First-principles data

Zn₂Ag₈Cu (C2/m, #12) by r²SCAN → volume 16.2 Å³ per atom
FeMnBaP₂ (I4̄m2, #119) by r²SCAN → site moments (Mn) 3.45 μB, site moments (Fe) -2.62 μB, site moments (P) -0.04 μB
NpLiSbS₄ (Imma, #74), Sb-121 Moessbauer spectrometry by r2SCAN+rVV10 → isomer shift against InSb (Sb) -8.73 mm/s, quadrupole coupling (Sb) 1.64 mm/s, field gradient Vzz (Sb) -3.75 ×10²¹ V/m², field gradient's asymmetry (Sb) 0.96
Ni₄UP₂ (P4₂/mnm, #136) by r²SCAN → sizes of spin moments (with spin-orbit coupling, U) 1.61 μB
MnCaSrSe₃ (Cmcm, #63) by r2SCAN+rVV10 → electron density of states mass 0.64 m_e, effective density of conduction states at 300 K 1.3e+19 per cm³, distance to the next conduction band of its spin 0.32 eV, hole mass 3.4 m_e, hole density of states mass 6.8 m_e, effective density of valence states at 300 K 4.5e+20 per cm³
Ni₂MgGe (P6₃/mmc, #194) by r²SCAN → volume 13.7 Å³ per atom
PtTlF₆ (R3̄, #148) by r²SCAN → electrons per atom (filled shells, F 2p) 5.5, band centre from the valence band top (filled shells, F 2p) -3.93 eV
RhCuS₂ (P2₁/m, #11) by r²SCAN → electrons per atom (filled shells, Cu 3d) 9.7, band centre from the valence band top (filled shells, Cu 3d) -1.99 eV, electrons per atom (filled shells, Rh 4d) 7.8, band centre from the valence band top (filled shells, Rh 4d) -2.50 eV, electrons per atom (filled shells, S 3p) 4.5, band centre from the valence band top (filled shells, S 3p) -3.80 eV
Sn₂InPt₂RhY₃ (Amm2, #38) by r²SCAN → electrons per atom (filled shells, In 5s) 1.1, band centre from the Fermi level (filled shells, In 5s) -5.94 eV, electrons per atom (filled shells, In 5p) 2.3, band centre from the Fermi level (filled shells, In 5p) -2.48 eV, electrons per atom (filled shells, Sn 5s) 1.3, band centre from the Fermi level (filled shells, Sn 5s) -7.89 eV
WTiZnO₆ (P3̄1c, #163) by r²SCAN → mean electron effective mass 1.70 electron masses
Ti₄BBi₂ (I4/m, #87) by r²SCAN → volume 18.5 Å³ per atom
MnLa₂BaS₅ (I4/mcm, #140) by r²SCAN → mean spins with what they induce (Mn) 4.96 μB